Calculated properties

Within r²SCAN, tetragonal Sr2Au4Zn3In (P-4m2) is found to have a density of states at the Fermi level with spin-orbit coupling of 0.42 per eV per atom.
monoclinic CeAc2UN4 (P2/m) was studied in r²SCAN, where its density of states at the Fermi level with spin-orbit coupling equals 0.48 per eV per atom.
orthorhombic Ni2CuBi4 (Cmcm) was studied in r2SCAN+rVV10, where its density of states at the Fermi level with spin-orbit coupling equals 0.28 per eV per atom.
Within r2SCAN+rVV10, tetragonal In4SnTe3 (I4/mcm) is found to have a density of states at the Fermi level with spin-orbit coupling of 0.07 per eV per atom.
hexagonal SrCaAu4 (P6/mmm) was studied in r²SCAN, where its density of states at the Fermi level with spin-orbit coupling equals 0.31 per eV per atom.
orthorhombic Sc6Fe2Ir (Immm) was studied in r²SCAN, where its density of states at the Fermi level with spin-orbit coupling equals 0.85 per eV per atom and its cohesive energy per atom with spin-orbit coupling (SOC) equals 4.67 eV atom⁻¹.
FeNi12Pt3 (P4/mmm) was studied in r²SCAN, where its density of states at the Fermi level with spin-orbit coupling equals 1.10 per eV per atom and its cohesive energy per atom with spin-orbit coupling (SOC) equals 4.77 eV atom⁻¹.
Within r²SCAN, orthorhombic NdPtGe2 (Immm) is found to have a density of states at the Fermi level with spin-orbit coupling of 0.29 per eV per atom.
Mg4Ag2Au3 (C2/m) was studied in r²SCAN, where its density of states at the Fermi level with spin-orbit coupling equals 0.28 per eV per atom.
Sc2Ir5GaSi2 (P4/mbm) was studied in r²SCAN, where its density of states at the Fermi level with spin-orbit coupling equals 0.26 per eV per atom.
orthorhombic Pt3ScO6 (Cmmm) was studied in r²SCAN, where its density of states at the Fermi level with spin-orbit coupling equals 0.27 per eV per atom and its cohesive energy per atom with spin-orbit coupling (SOC) equals 4.98 eV atom⁻¹.
Ca2YbCu2O4Cl2 (I4/mmm) was studied in r²SCAN, where its density of states at the Fermi level with spin-orbit coupling equals 0.59 per eV per atom.
monoclinic Ba5Pt2Au5 (C2/m) was studied in r²SCAN, where its density of states at the Fermi level with spin-orbit coupling equals 0.53 per eV per atom.
cubic AmS (Fm-3m) was studied in r²SCAN, where its density of states at the Fermi level with spin-orbit coupling equals 0.42 per eV per atom.
Within r²SCAN, Zr2Pt9Zn (P4/mmm) is found to have a density of states at the Fermi level with spin-orbit coupling of 0.57 per eV per atom and a cohesive energy per atom with spin-orbit coupling (SOC) of 5.78 eV atom⁻¹.
Ac3Ni2ScO9 (P-3m1) was studied in r2SCAN+U, where its density of states at the Fermi level with spin-orbit coupling equals 0.05 per eV per atom.
Within r²SCAN, orthorhombic TaFeB2 (Pnma) is found to have a density of states at the Fermi level with spin-orbit coupling of 0.19 per eV per atom and a cohesive energy per atom with spin-orbit coupling (SOC) of 6.72 eV atom⁻¹.
MgHfIr2 (P4/mmm) was studied in r²SCAN, where its density of states at the Fermi level with spin-orbit coupling equals 0.20 per eV per atom and its cohesive energy per atom with spin-orbit coupling (SOC) equals 5.99 eV atom⁻¹.
WMoGe4 (P4/mmm) was studied in r²SCAN, where its density of states at the Fermi level with spin-orbit coupling equals 0.17 per eV per atom.
Within r²SCAN, CaMg2Pt (Cmcm) is found to have a density of states at the Fermi level with spin-orbit coupling of 0.53 per eV per atom and a cohesive energy per atom with spin-orbit coupling (SOC) of 3.32 eV atom⁻¹.
Within r²SCAN, monoclinic Ca3Mg7Sn4 (C2/m) is found to have a density of states at the Fermi level with spin-orbit coupling of 0.31 per eV per atom.
Na3Au2Sn4 (C2/m) was studied in r²SCAN, where its density of states at the Fermi level with spin-orbit coupling equals 0.20 per eV per atom.
Within r2SCAN+rVV10, rhombohedral Ag7SnTe6 (R3) is found to have a density of states at the Fermi level with spin-orbit coupling of 0.40 per eV per atom.
Within r²SCAN, orthorhombic BaPt2Zn3 (Cmcm) is found to have a density of states at the Fermi level with spin-orbit coupling of 0.40 per eV per atom.
tetragonal Pd4Au3Pb (I4/mmm) was studied in r²SCAN, where its density of states at the Fermi level with spin-orbit coupling equals 0.41 per eV per atom.
Within r²SCAN, CaPd5Sb2 (Immm) is found to have a density of states at the Fermi level with spin-orbit coupling of 0.60 per eV per atom.
monoclinic Y6Ir2O (P21/c) was studied in r²SCAN, where its density of states at the Fermi level with spin-orbit coupling equals 0.73 per eV per atom and its cohesive energy per atom with spin-orbit coupling (SOC) equals 5.67 eV atom⁻¹.
PtAuZn2 (Pmm2) was studied in r²SCAN, where its density of states at the Fermi level with spin-orbit coupling equals 0.26 per eV per atom.
CuSnSb2 (I-42d) was studied in r2SCAN+rVV10, where its density of states at the Fermi level with spin-orbit coupling equals 0.50 per eV per atom.
orthorhombic MnIr3 (Pmmn) was studied in r²SCAN, where its density of states at the Fermi level with spin-orbit coupling equals 1.00 per eV per atom and its cohesive energy per atom with spin-orbit coupling (SOC) equals 5.80 eV atom⁻¹.
orthorhombic YAgAu (Cmcm) was studied in r²SCAN, where its density of states at the Fermi level with spin-orbit coupling equals 0.35 per eV per atom.
cubic Mn3Sn (Fm-3m) was studied in r²SCAN, where its density of states at the Fermi level with spin-orbit coupling equals 0.68 per eV per atom.